Simulation summary

## GaN(11-20) surface without adsorbates, reaction Si (adatom) + Ga (top layer) → Si (top layer) + Ga (adatom) (an adatom's exchange into the top layer), surface cell area 1.14 nm²
r2SCAN+rVV10 results
remark: not checked against measurements
ΔE_rxn: -2.15 eV

## decomposition of surface-bound CH3CH2CH to surface-bound CH3CH2C and hydrogen adatom on Ru(0001)
optB88-vdW//rev-vdW-DF2 results
remark: not checked against measurements
reaction energy with each species adsorbed separately: -0.71 eV

## amorphous SiO2 network averaging 1/6 OH group per Si atom (model stoichiometry Si36O75H6), reaction Si-OH + HCl → Si-Cl + H2O of one molecule with one Si-OH bond, single typical site, bond length 1.62 Å, target Si coordination: 4 O, leaving O coordination: 1 H and 1 Si, angle to the bond at O: 114°
r2SCAN on r2SCAN+rVV10 geometries results
remark: the same calculation in r2SCAN+rVV10 missed its lab check on reaction energies; the glass is a bond-switching model
ΔE_rxn (vs. free molecule + empty glass, by-product removed to the gas phase, negative = favourable): 0.41 eV

## beta-Si3N4 (0001) with 6.0 OH and 6.0 NH groups per nm², reaction O-H* + HfI4 → O-HfI3* + HI, 1.50 nm² surface unit cell
rev-vdW-DF2//r2SCAN+rVV10 results
remark: not checked against measurements; the slab has a lower form
reaction energy from the separated reactants to the adsorbed products: -0.66 eV
ΔE, separated reactants → separated products: -0.28 eV
E_des of the gaseous product: 0.38 eV

## the reaction AlHCl2* → AlCl2* + H* on Cu(111)
optB88-vdW//rev-vdW-DF2 results
remark: this method puts whole depositions too far uphill
reaction energy with each species adsorbed separately: -0.13 eV

## reaction Mo((CH3)3CN)(NH)* → Mo((CH3)3CN)* + NH* on Mo/N-terminated β-Mo2N(001)
RPBE//rev-vdW-DF2 results
remark: this method puts whole depositions too far uphill; the program warned about an electronic state
reaction energy with each species adsorbed separately: 1.02 eV

## bare TiN(100) slab, reaction MoOCl4 → MoOCl3* + Cl* at a full inhibitor layer of aniline (bound by aniline → C6H6N* + ½ H2; 4.5 per nm²), 1.78 nm² surface unit cell
rev-vdW-DF2//r2SCAN+rVV10 results
remark: not checked against measurements; its electronic state is in doubt; other bonds change too
reaction energy from the separated reactants to the adsorbed products: -0.58 eV

## surface reaction pentane-2,4-dionate(a) → CH3CCHC(CH3)O(a) + O(a) over Al/Co-terminated CoAl(110), acac: acetylacetonate
r2SCAN+rVV10//rev-vdW-DF2 results
remark: not checked against measurements; the slab's lower magnetic state isn't used
reaction energy with each species adsorbed separately: -0.36 eV

## c-[CCH(O)CH2CH2CHCHCH2CH2]* + O* → c-[CCH(O)CH2CH2CCHCH2CH2]* + OH* on Ir(111)
optB88-vdW//rev-vdW-DF2 results
remark: not checked against measurements
reaction energy with each species adsorbed separately: -0.29 eV

## the reaction SiI2* → SiI* + I* on Si-terminated PtSi(011) (axes b < a < c)
optB88-vdW//rev-vdW-DF2 results
remark: not checked against measurements
reaction energy with each species adsorbed separately: -0.48 eV

## amorphous SiO2 with 4.1 OH per nm², carrying the product of O-H* + Mo(PhEt)2 → O-Mo(PhEt)(PhEt·H)*, reaction Mo(PhEt)(PhEt·H)* + H2 → Mo(PhEt·H)(H2)* + PhEt (with the co-reactant's H-H bond parted), 1.45 nm² surface unit cell
HSE06-D3(BJ)//r2SCAN+rVV10 results
remark: not checked against measurements; one patch of a glass that a learned potential made; the precursor's own reaction is doubtful; the slab has a lower form
annealed-surface reaction energy, separated reactants to separated products: 1.43 eV

## amorphous-phase SrTiO3, reaction Ti-O + H2O → Ti-OH + H-O of one molecule with one Ti-O bond, at one 1.8 Å bond of the attacked TiO5 unit, selected for low transition-state energy, the leaving O bound to 1 Ti and 3 Sr at 94°, 105° and 156° from the bond
r2SCAN on r2SCAN+rVV10 geometries results
remark: the same calculation in r2SCAN+rVV10 missed its lab check on reaction energies; a learned potential made the glass; other bonds change too; the search is unsure in glasses with a metal; the molecule splits at another bond first; the attacked bond doesn't fully break
product-state energy with the free molecule plus empty glass as the zero of energy (negative = more stable): -0.75 eV

## AlCl2I(ads) → AlClI(ads) + Cl(ads) on Al-terminated Al3Ta(110)
r2SCAN+rVV10//rev-vdW-DF2 results
remark: this method puts whole depositions too far uphill
reaction energy with each species adsorbed separately: 0.51 eV

## decomposition of surface-bound CH3CH2CH2CH2 to surface-bound CH3CH2CH2CH and hydrogen adatom on Pt(111)
rev-vdW-DF2 results
remark: not checked against measurements
reaction energy with each species adsorbed separately: 0.01 eV

## bare anatase TiO2 (101) slab, etch step *Ti + *OH + HF(g) → *Ti-F + H2O(g) (HF turning OH into H2O; once the site has reacted with 1 HF), surface unit cell of 1.16 nm²
ωB97M-V//r2SCAN+rVV10 results
remark: not checked against measurements; other bonds change too
reaction energy ΔE = E(separated products) − E(separated reactants), best site found: -0.26 eV

## the reaction cyclo[CH(SiCl3)CHCHCHCH]* → cyclo[CH(SiCl2)CHCHCHCH]* + Cl* on Co/Si-terminated CoSi2(110)
rev-vdW-DF2 results
remark: not checked against measurements
reaction energy with each species adsorbed separately: -0.81 eV

## the reaction CH2NH2* → CH2NH* + H* on Si-terminated NiSi2(111)
r2SCAN+rVV10//rev-vdW-DF2 results
remark: not checked against measurements
reaction energy with each species adsorbed separately: 0.12 eV

## Si(001)-(2×1):H surface, apart from the reacting sites, reaction BCl3(g) → BCl2* + Cl* (dissociative adsorption; BCl2 goes to the Ge atom and Cl to the Si atom) at neighbouring atoms of two dimers in one row (bare Si and bare Ge), surface cell area 2.36 nm²
RPBE//r2SCAN+rVV10 results
remark: not checked against measurements
reaction energy with the separated reactants as the zero of energy, to the product: -1.55 eV

## surface dissociation step CH3NC(CH3)NCH2* + * → CH3NC(CH3)NCH* + H* on Al/Ni-terminated NiAl(110)
optB88-vdW//rev-vdW-DF2 results
remark: not checked against measurements
reaction energy with each species adsorbed separately: 0.35 eV

## the reaction NH3* → NH2* + H* on Si-terminated MnP-type RhSi(011) (axes b < a < c)
rev-vdW-DF2 results
remark: not checked against measurements
reaction energy with each species adsorbed separately: -0.02 eV

## bare AlN(10-10), etch step (*Cl)2(*N)AlCl → the surface without it + AlCl3(g) (AlCl3 leaving; once the site has reacted with 3 Cl2), 0.93 nm² cell
RPBE//r2SCAN+rVV10 results
remark: not checked against measurements
net reaction energy after product desorption: 1.08 eV

## amorphous SiC:H dielectric whose H atomic fraction is 42% (represented by Si40C44H60), reaction Si-CH3 + H2O → Si-OH + CH4 of one molecule with one Si-CH3 bond, at one typical 1.89 Å bond of the attacked SiC4 unit, leaving-group C attached to 3 H and 1 Si, its other bonds at 104°, 109° and 122° to this one
PBE0-D3(BJ) on r2SCAN+rVV10 geometries results
remark: the same calculation in r2SCAN+rVV10 missed its lab check on reaction energies; the glass is a bond-switching model
ΔE_rxn (vs. free molecule + empty glass, by-product removed to the gas phase, negative = favourable): -1.19 eV

## SiBrI3(ads) → SiBrI2(ads) + I(ads) on Si-terminated TaSi2(10-12)
optB88-vdW//rev-vdW-DF2 results
remark: not checked against measurements; the surface itself rearranges
reaction energy with each species adsorbed separately: -1.62 eV

## silicon (amorphous, hydrogenated, 10 at.% H, cell formula H12Si108), reaction Si-Si + H2 → Si-H + H-Si of one molecule with one Si-Si bond, 3 typical bonds, averaged
r2SCAN+rVV10 results
remark: this method missed its lab check on reaction energies; a learned potential made the glass; some cells of the glass have a lower form
product-state energy with the free molecule plus empty glass as the zero of energy (negative = more stable): 0.88 eV

## reaction Ta(N(CH3)2)* → Ta(CH3NCH2)* + H* on N-terminated ε-TaN(10-11)
RPBE//rev-vdW-DF2 results
remark: this method puts whole depositions too far uphill
reaction energy with each species adsorbed separately: -0.75 eV

## hydroxylated m-ZrO2(-111) surface (4.5 bridging OH/nm²), reaction O-H* + MoO2Cl2 → O-MoO2Cl* + HCl at a full inhibitor layer of bis(dimethylamino)dimethylsilane (bound by SiMe2(NMe2)2 + H* → SiC4H12N* + C2H7N; 2.3 per nm²), 1.33 nm² surface unit cell
optB88-vdW//r2SCAN+rVV10 results
remark: not checked against measurements; other bonds change too; the reference layer relaxed to a lower form
ΔE, separated reactants → separated products: 0.80 eV

## the reaction SiH2N(CH3)2* → N(CH3)2* + SiH2* on Ni-terminated δ-Ni2Si(100) (axes b < a < c)
rev-vdW-DF2 results
remark: not checked against measurements
reaction energy with each species adsorbed separately: 0.54 eV

## reaction H2* + I* → HI* + H* on Al-terminated θ-CuAl2(001)
RPBE//rev-vdW-DF2 results
remark: not checked against measurements
reaction energy with each species adsorbed separately: 1.31 eV

## reaction tmeda* + O* → CH3N(CH3)CH2CHN(CH3)CH3* + OH* on Co(0001), tmeda: tetramethylethylenediamine
r2SCAN+rVV10//rev-vdW-DF2 results
remark: not checked against measurements
reaction energy with each species adsorbed separately: -0.15 eV

## the reaction Sc(C2H5)Cl2* + H* → ScCl2* + C2H6* on Al/Sc-terminated Al3Sc(111)
RPBE//rev-vdW-DF2 results
remark: this method puts whole depositions too far uphill
reaction energy with each species adsorbed separately: -0.37 eV

## porous organosilicate glass (SiCOH) with a CH3:Si ratio of 2:3 (Si27C18O45H54 model), reaction Si-O + NH3 → Si-NH2 + H-O of one molecule with one Si-O bond, for one representative 1.62 Å Si–O bond, attacked Si coordinated by 3 O and 1 C, leaving O by 2 Si, Si–O–Si angle 152°
PBE0-D3(BJ) on r2SCAN+rVV10 geometries results
remark: the same calculation in r2SCAN+rVV10 missed its lab check on reaction energies; the glass is a bond-switching model
product-state energy with the free molecule plus empty glass as the zero of energy (negative = more stable): 0.53 eV

## reaction Si2H6* → 2 SiH3* on Sc/Si-terminated ScSi(010) (axes c < a < b)
rev-vdW-DF2 results
remark: not checked against measurements
reaction energy with each species adsorbed separately: -0.21 eV